Calculated properties

We ran vdW-DF-cx on cubic Laves phase Co2Ti and found that its average DOS within approximately ±0.4 eV of the Fermi level is 1.408 states/eV per atom.